DFT results

formula, space group, functional, result
Ta2MnAu9, P4/mmm, PBEsol, theoretical density 17.75 g/cm3; a-axis lattice constant 4.152 Å; average distance from the Ta site to its 12 nearest neighbors 2.891 Å
Zn₈Sn, I4/mmm, r2SCAN, theoretical density 7.464 g/cm3; average nearest-neighbor distance 2.672 Å; a-axis lattice constant 8.471 Å; lattice parameter c 3.979 Å; average distance from the Zn site to its 12 nearest neighbors 2.811 Å
RuH₃, Pm3̄m, r2SCAN, theoretical density 7.824 g/cm3; average nearest-neighbor distance 1.984 Å; a-axis lattice constant 2.806 Å; average distance from the Ru site to its 12 nearest neighbors 1.984 Å
ZnMn₂GeO₆, R3, r2SCAN, theoretical density 5.689 g/cm3; average nearest-neighbor distance 1.913 Å; a-axis lattice constant 4.987 Å; lattice parameter c 13.98 Å; average distance from the Zn site to its 6 nearest neighbors 2.158 Å
ordered TiSe₀.₂₅Te₁.₇₅, P3m1, r2SCAN+rVV10, theoretical density 5.878 g/cm3; average nearest-neighbor distance 2.755 Å; a-axis lattice constant 3.729 Å; lattice parameter c 27.29 Å; average distance from the Ti site to its 6 nearest neighbors 2.766 Å
Co3Al2, P4/mmm, r2SCAN, theoretical density 6.770 g/cm3; average nearest-neighbor distance 2.437 Å; a-axis lattice constant 2.818 Å; lattice parameter c 14.26 Å; average distance from the Al site to its 8 nearest neighbors 2.460 Å
Ti₃S₂Se₂Te₂, P3m1, r2SCAN+D3(BJ), theoretical density 4.929 g/cm3; average nearest-neighbor distance 2.598 Å; a-axis lattice constant 3.490 Å; lattice parameter c 19.83 Å; average distance from the Ti site to its 6 nearest neighbors 2.600 Å
Pb2H4O2SSe, Pc, r2SCAN+rVV10, theoretical density 5.515 g/cm3; average nearest-neighbor distance 1.518 Å; a-axis lattice constant 6.334 Å; unit-cell edge length b 6.285 Å; lattice parameter c 9.365 Å; lattice parameter β (conventional cell) 114.9 degrees